First-principles data

We ran r2SCAN on an interstitial S atom in niobium trialuminide in I4/mmm, No. 139 (lowest-energy site, S coordinated by 3 Al and 2 Nb) and found that its shortest sulfur-aluminum distance is 2.06 Å, its shortest sulfur-niobium distance is 2.32 Å and its d(S–nearest ideal Al site) is 1.39 Å.